Simulation summary

Calculations on BeZn2S2Te [Imm2] with DFT (PBE) yield a directionally averaged hole effective mass (harmonic mean) of 0.468 m₀.